First-principles data

crystal, space group, theory, volume [Å³ per atom]
GaTi2SiN5, No. 15, r2SCAN meta-GGA, 10.5
Sr2LaCoO5, P21/m, r2SCAN+U, 14.9
CuPt3CrS5, No. 12, r2SCAN+rVV10, 18.1
ThNbB4, No. 65, r2SCAN meta-GGA, 11.8